First-principles data

Ca2GeS3 (space group P-3m1, No. 164) was studied in B3PW91, where its calculated smallest direct gap equals 2.991 eV.

Within DFT-PBEsol, In3Li (space group Pm-3m, No. 221) (on the lattice of In3Ga) (remark: doubtful: two programs disagree under PBEsol) is found to have an electron-phonon coupling constant λ of 0.829.

SnTe2 (space group R-3m, No. 166) (on the lattice of TiTe2) was studied in rVV10, where its density of states within about 0.2 eV of the Fermi level equals 0.720 states/eV per atom and its mean Fermi velocity equals 6.873 10⁵ m/s.

CdZn3O4 (space group P-4m2, No. 115) (-1% uniaxial strain along [001]) was studied in DFT-r2SCAN, where its energy relative to the unstrained cell equals 0.187 meV/atom and its uniaxial stress, positive in tension equals -0.459 GPa.

Within DFT-r2SCAN, RhGeO4 (space group Cmmm, No. 65) (+2% uniaxial strain along [010], other dimensions held) is found to have a lowest optical phonon at the zone centre (negative if imaginary) of 145.5 cm⁻¹.

Within DFT-r2SCAN, NbNi5 (space group P-62m, No. 189) is found to have a density of states within about 0.2 eV of the Fermi level of 0.815 states/eV per atom.

BaSr2Zn (space group P4/mmm, No. 123) was studied in MACE-MPA-0 (machine-learned potential), where its lowest optical phonon at the zone centre (negative if imaginary) equals 42.11 cm⁻¹.

Within DFT-PBEsol, Fe3PdP (space group Pm-3m, No. 221) is found to have a volume of 14.0 Å³ per atom.

Within EAM (force field), α′-CoFe (-1% biaxial strain in the (111) plane) is found to have an energy relative to the unstrained cell of 2.941 meV/atom and a mean in-plane stress, positive in tension of -4.208 GPa.

Within r²SCAN+rVV10, MnCo2AuN (space group P4/mmm, No. 123) (on the lattice of MnCo2CuN) is found to have a density of states within about 0.2 eV of the Fermi level of 0.480 states/eV per atom, a spin polarisation near the Fermi level of -52.69 % and a largest spin moment on one atom of 3.210 μB.

Within r²SCAN+rVV10, Ru4S3OCl4 (space group P3m1) (remark: doubtful) is found to have a volume of 18.1 Å³ per atom.

Mg3BN3 (space group P4/mmm, No. 123) was studied in DFT-r2SCAN, where its lattice constant a equals 3.085 Å, its lattice constant c equals 7.843 Å, its density equals 2.797 g/cm³, its mean distance to the nearest neighbour equals 1.751 Å, its shortest distance from N to its first shell of neighbours equals 1.341 Å and its longest distance from N to its first shell of neighbours equals 2.181 Å. Measurements on Mg3BN3 (tetragonal, high-pressure phase) find a density of 2.75 g/cm³.